First-principles data

Formula	Space group	System	Functional	Remark	Result
AuNb6Pt	No. 200	(001) plane strained biaxially by -0.8%	rSCAN	-	density of states within about 0.2 eV of the Fermi level 1.151 states/eV per atom
NiAs	P63/mmc	on the lattice of MnAs	GGA-PBE	-	density of states within about 0.2 eV of the Fermi level 0.603 states/eV per atom; mean Fermi velocity 5.439 10⁵ m/s; largest spin moment on one atom 0.000 μB
γ′-Fe2NNi2	-	-	GGA-PBE	-	density of states within about 0.2 eV of the Fermi level 0.881 states/eV per atom; spin polarisation near the Fermi level -64.97 %; largest spin moment on one atom 2.756 μB
BrMoP	No. 187	-	LDA	-	density of states within about 0.2 eV of the Fermi level 0.853 states/eV per atom
CHfNTi	No. 123	-	GGA-PBE	-	density of states within about 0.2 eV of the Fermi level 0.313 states/eV per atom; mean Fermi velocity 6.383 10⁵ m/s
Fe2Mn	No. 139	-	GGA-PBEsol	doubtful	density of states within about 0.2 eV of the Fermi level 1.144 states/eV per atom; mean Fermi velocity 3.231 10⁵ m/s; spin polarisation near the Fermi level -10.57 %; largest spin moment on one atom 1.496 μB
PtNiSi2	Pmc21	+3.6% uniaxial strain along [010]	GGA-PBEsol	-	density of states within about 0.2 eV of the Fermi level 0.287 states/eV per atom; energy relative to the unstrained cell 9.603 meV/atom; uniaxial stress, positive in tension 6.097 GPa
ordered SnS1.5Te0.5	No. 156	-	GGA-PBE	-	density of states within about 0.2 eV of the Fermi level 0.389 states/eV per atom